* gas-phase reaction CHF3 → CF3 + H: PBE0-D3(BJ) C-H distance to the leaving ligand in the reactant 1.091 Å, total Wiberg-Mayer bond order to the leaving ligand 0.89, relaxed force constant of the bond that breaks 538 N/m, Bader charge on the leaving ligand in the reactant 0.09 e, electronic dissociation energy to unrelaxed fragments 461 kJ/mol
* gas-phase reaction CH2Br2 → CHBr2 + H: PBE0-D3(BJ) C-H distance to the leaving ligand in the reactant 1.083 Å, total Wiberg-Mayer bond order to the leaving ligand 0.92, relaxed force constant of the bond that breaks 556 N/m, Bader charge on the leaving ligand in the reactant 0.09 e, electronic dissociation energy to unrelaxed fragments 440 kJ/mol